{"compound": "Sr3AlN3", "space_group": "P21/c", "system": "(100) surface", "method": "the study of adsorption in HSE06+D4 (starting from r²SCAN+rVV10's structures)", "adsorption energy of O by HSE06+D4 [eV]": 0.24, "adsorption energy of S by HSE06+D4 [eV]": -2.55, "adsorption energy of O less that of S by HSE06+D4 [eV]": 2.78}
{"compound": "Ta3Ru12Ga10Ge", "space_group": "Amm2", "system": "(001) surface", "method": "the study of adsorption in HSE06 (starting from r²SCAN's structures)", "adsorption energy of H by HSE06 [eV]": -0.50, "adsorption energy of CO by HSE06 [eV]": -0.53, "adsorption energy of H less that of CO by HSE06 [eV]": 0.02}
{"compound": "BiIrS₃", "space_group": "Pnma", "method": "r²SCAN+rVV10", "volume [Å³ per atom]": 20.0}
{"compound": "Zr₃₆Cd₁₈N₁₉", "space_group": "Amm2", "method": "DFT (r2SCAN)", "net magnetic moment [μB per atom]": 0.00}
{"compound": "Ti₃NbTc₄", "space_group": "I4/mmm", "system": "(103) face", "method": "DFT (r2SCAN)", "surface energy [J/m²]": 3.00}
{"compound": "terbium pyrogermanate (Tb₂Ge₂O₇)", "space_group": "Fd3̄m", "system": "neutral oxygen vacancy defect (VO), O-rich regime", "method": "DFT (r2SCAN)", "formation energy [eV]": 5.46}
{"compound": "BiFeO₄", "space_group": "I4₁md", "method": "r²SCAN+U", "computed band gap [eV]": 0.21}
{"compound": "gallium arsenate (GaAsO₄)", "space_group": "C2/m", "measured": "GaAsO4 (hexagonal, P3121): density 4.2 g/cm³ (calculated from X-ray cell)", "method": "hybrid DFT (HSE06)", "computed least direct gap [eV]": 3.95, "computed band gap with spin-orbit coupling [eV]": 3.72, "density [g/cm³]": 5.07, "energy above competing phases [meV/atom]": 120}
{"compound": "Zn₁₂ScZrTi₄O₇N₁₁", "space_group": "Pc", "method": "hybrid DFT (HSE06)", "net magnetic moment [μB per atom]": 0.00}
{"compound": "Ba₂Ca(BO₃)₂", "space_group": "C2/m", "method": "hybrid DFT (HSE06)", "computed band gap [eV]": 5.89}
{"compound": "Zr3TiN4", "space_group": "R-3m", "method": "DFT (r2SCAN)", "computed band gap [eV]": 0.00}
{"compound": "Pd₂CuAg", "space_group": "P4/mmm", "system": "(102) face", "method": "r²SCAN+rVV10", "surface energy [J/m²]": 1.68}